Calculated properties

compound & symmetry & case & functional & remark & E_vac − E_VBM [eV] \\
\hline
CdSnSeTe(11-20) slab & R3m, No. 160 & 6.4-Å-thick slab & DFT (PBEsol) & - & 4.87 \\
In2GaAl2P5 & Cm & (010) surface, 6.0 Å film & HSE06@PBE & - & 5.91 \\
ordered Mg0.4Cd0.2Hg0.4S(100) slab & I-4m2, No. 119 & 8.2-Å-thick slab & PBE+D3 & doubtful: the cells may differ in a second way, such as a distortion that only some of them made, so their differences needn't come from the stated change & 5.74 \\
Hg3O2Cl2(001) slab & P21/c, No. 14 & 6.4-Å-thick slab & DFT (PBE) & doubtful: the cells may differ in a second way, such as a distortion that only some of them made, so their differences needn't come from the stated change & 6.64 \\
chalcopyrite magnesium germanium phosphide(110) slab & - & 8.2-Å-thick slab & DFT (PBEsol) & - & 5.41 \\
ordered AlP0.6As0.4(100) slab & Imm2, No. 44 & 3.9-Å-thick slab & PBE+D3 & - & 6.10 \\
ordered Ga0.2Al0.8P(100) slab & I-4, No. 82 & 17.4-Å-thick slab & PBEsol+D3(BJ) & - & 5.61 \\
Sc2InN3(10-10) slab & P-3m1, No. 164 & 8.4-Å-thick slab & RPBE & - & 3.29 \\
ordered In0.5Al0.5N(100) slab & Pna21, No. 33 & 8.6-Å-thick slab & DFT (PBEsol) & - & 5.38 \\
MoSeTe & P63mc, No. 186 & atomically thin sheet, 1 layer thick & PBE+D3(BJ) & doubtful & 4.74 \\
Na3PS4 (sodium thiophosphate) & I-43m, No. 217 & (001) face, 6.9-Å-thick slab & PBE+D3 & - & 6.05 \\
ordered Cs0.5Na0.5F(11-20) slab & R-3m, No. 166 & 9.5-Å-thick slab & HSEsol & - & 6.91 \\
WSeTe & Pnma, No. 62 & atomically thin sheet, layer count 2 & DFT-LDA & - & 5.00 \\
SnSSe & P3m1, No. 156 & atomically thin sheet, layer count 3 & r2SCAN+rVV10 & doubtful & 6.57 \\
InAlSe3(10-10) slab & R32, No. 155 & 7.8-Å-thick slab & DFT (PBE) & - & 5.69 \\
ordered Sc0.5In0.5N(110) slab & P4/mmm, No. 123 & 9.2-Å-thick slab & DFT (PBE) & - & 3.86 \\